Computed values

Q: What does r2SCAN, against HSE06's band edges give for the point defect Br(i) in wurtz-stannite Cu2CdSiS4?
A: The donor ionization energy ΔED from the conduction band edge is 1.43 eV, the acceptor transition level relative to the valence band maximum is 1.47 eV and the depth of the deepest CTL from the closest band edge is 0.90 eV.

Q: What does TASK give for brannerite-type ThTi2O6?
A: The computed Eg^dir − Eg (TASK) is 0.26 eV.

Task: estimate the r²SCAN result for orthorhombic calcium lead oxide (Ca2PbO4) (Pbam).
Answer: calculated density 6.04 g/cm3, decomposition energy ΔEd (compound minus competing phases) -41 meV/atom and E_coh 4.98 eV/atom

Task: estimate the r²SCAN result for cubic yttrium magnesium nitride (Y3MgN) (Pm-3m).
Answer: bulk modulus K 75 GPa

Q: What does r2SCAN+rVV10 give for C6H12O8·H2O (C2/c)?
A: The total magnetic moment per atom is 0.00 Bohr magnetons per atom.

Q: What does r2SCAN+rVV10 give for tetragonal silver zinc aluminum selenide (AgZn2AlSe4) (I-42m)?
A: The bulk modulus K is 66 GPa.

Task: estimate the HSE06 result for monoclinic lithium lead oxide (Li2PbO3) (C2/c).
Answer: computed smallest direct gap 3.03 eV and computed band gap in the presence of spin-orbit coupling 3.00 eV

Task: estimate the r²SCAN result for tetragonal NaLa2Rh3PdGe3 (P-4m2).
Answer: formation energy per atom -0.74 eV/atom

Task: estimate the r2SCAN+rVV10 result for PaC2 (I4/mmm).
Answer: volume per atom 13.2 Å3/atom

Task: estimate the HSE06 result for Na2Ca3Cl8 (R-3m).
Answer: computed band gap Eg 6.76 eV

Q: What does r2SCAN+U give for triclinic VMo7(P2O7)8 (P-1)?
A: The bulk modulus K is 61 GPa.

Task: estimate the r2SCAN+U result for orthorhombic calcium vanadium oxide (Ca2VO4) (Pbam).
Answer: modulus of rigidity 80 GPa and E 203 GPa

Task: estimate the r²SCAN result for Zr6Ru7Ga17 (Fm-3m).
Answer: calculated density 8.55 g/cm3, decomposition energy ΔEd (compound minus competing phases) -7 meV/atom and DOS at EF 0.31 per eV per atom

Task: estimate the r²SCAN result for Fe3Rh4Ge (P4/mmm) (remark: the magnetic order is undecided).
Answer: total magnetic moment per atom 0.49 Bohr magnetons per atom

Q: What does r²SCAN give for the (11-21) surface of ZrOsGe (P-62m)?
A: The surface energy γ is 1.83 J/m².

Q: What does GGA-PBEsol give for InSnO2 (R-3m)?
A: The calculated density is 7.00 g/cm3, the decomposition energy ΔEd (compound minus competing phases) is 68 meV/atom and the DOS at EF is 0.13 per eV per atom.

Q: What does r²SCAN give for trigonal titanium tantalum aluminum carbide (TiTaAlC) (P-3m1)?
A: The total magnetic moment per atom is 0.00 Bohr magnetons per atom.

Task: estimate the r2SCAN+U, scaled to measurement result for Mg2CdS3 (Cmc21).
Answer: Mn²⁺ emission energy (r2SCAN+U) 2.33 eV

Q: What does r²SCAN give for hexagonal hafnium iron silicide (Hf2Fe3Si) (P63/mmc)?
A: The total magnetic moment per atom is 0.74 Bohr magnetons per atom.

Q: What does r²SCAN give for RaCrO4 (I41/a)?
A: The calculated density is 5.72 g/cm3, the decomposition energy ΔEd (compound minus competing phases) is 33 meV/atom and the E_coh is 5.22 eV/atom.

Task: estimate the HSE06 result for orthorhombic iridium sulfide (Ir2S7) (Pmmn).
Answer: computed smallest direct gap 1.99 eV

Q: What does r2SCAN+rVV10 give for monoclinic copper scandium telluride (Cu2ScTe3) (C2/m)?
A: The volume per atom is 24.6 Å3/atom.

Task: estimate the HSE06 with spin-orbit coupling where it matters, over all directions result for perovskite YGaO3.
Answer: conduction-band effective mass 0.46 mₑ

Q: What does the single-layer tool (HSE06, on r2SCAN+rVV10's structure) give for trigonal ZrTeS (P3m1)?
A: The Eg (HSE06, freestanding monolayer) is 0.43 eV.